We ran PBEsol on HfPd₂In (space group P4/mmm, No. 123) and found that its mean atomic volume is 17 Å³ per atom.
We ran TPSSh on CdMg₄S₃Te₂ (space group Imm2, No. 44) and found that its calculated E_g (direct) is 2.297 eV.